Calculated properties

According to r²SCAN, CdZn3S4 (space group I-42m) has an electronic permittivity by r2SCAN of 5.46. At the r²SCAN level, Li3Cu3MgTe4 (space group R3m) shows an electronic permittivity by r2SCAN of 10.01. At the r²SCAN level, MgCdSn2P4 (space group I-4) shows an electronic permittivity by r2SCAN of 9.16. At the r²SCAN level, SrCu2ThS4 (space group P2/m) shows an electronic permittivity by r2SCAN of 6.07. At the r²SCAN level, MgZrS3 (space group C2/m) shows an electronic permittivity by r2SCAN of 6.95. At the r²SCAN level, BeAl2O4 (space group R-3) shows an electronic permittivity by r2SCAN of 2.69. According to r²SCAN, Al2SbAs (space group I-42d) has an electronic permittivity by r2SCAN of 9.37. At the r²SCAN level, Ca11Al14O32 (space group C2) shows an electronic permittivity by r2SCAN of 2.55.